Al6P2As3Sb (Cm, monoclinic), -0.8% [001] uniaxial strain / DFT-PBE / longest P bond length in the first coordination shell 2.427 Å / average lateral strain 0.155 %
ZnSnN2 (P3m1, trigonal) / DFT (LDA) / relative total energy (Ima2 phase taken as zero) -351.0 meV atom⁻¹
Ti4O7Te (Pmm2, orthorhombic) / DFT-PBE (remark: doubtful: it includes the strain energy of another functional's geometry) / heat of formation -2.68 eV/atom
MnV (P-6m2, hexagonal) / DFT-r2SCAN / electronic density of states near the Fermi level (within about 0.2 eV) 1.226 states/eV per atom / Fermi-surface average of vF 3.220 10⁵ m/s / degree of spin polarisation around EF -8.44 % / maximum site-projected spin moment 2.734 Bohr magnetons
CoNi2B3 (Amm2, orthorhombic) / DFT-PBEsol / volume per atom 7.7 Å³ per atom
SnPbS2 (P4mm, tetragonal) / rev-vdW-DF2 / heat of formation -0.49 eV/atom
RuPdZnPb (P4mm), +1.6% biaxial strain in the (001) plane, other dimensions held / PET-MAD-S 1.6 (machine-learned potential) / lowest q = 0 optical phonon frequency ν_opt (minus sign if imaginary) 70.17 cm⁻¹
BiAlO3 (Pmm2, orthorhombic) / PBE+D3(BJ) (remark: doubtful) / electronic density of states near the Fermi level (within about 0.2 eV) 0.161 states/eV per atom
PbSnSb2 (R3m) / DFT-PBE / electronic density of states near the Fermi level (within about 0.2 eV) 0.588 states/eV per atom / Fermi-surface average of vF 8.440 10⁵ m/s
cubic perovskite SrNbO3 (Pm-3m, cubic), (001) plane strained biaxially by -2.25% / DFT-r2SCAN / electronic density of states near the Fermi level (within about 0.2 eV) 0.236 states/eV per atom
YMn2Sb2 (P-3m1, trigonal), at a pressure of 6 GPa / DFT (LDA) / electronic density of states near the Fermi level (within about 0.2 eV) 0.694 states/eV per atom / maximum site-projected spin moment 3.283 Bohr magnetons
FePSe3 (R-3, rhombohedral), (0001) plane strained biaxially by -1% / PBE+D3(BJ) (remark: doubtful) / electronic density of states near the Fermi level (within about 0.2 eV) 0.471 states/eV per atom / E(ε) − E(0) 1.331 meV atom⁻¹ / ⟨σ∥⟩ (tension positive) -1.483 GPa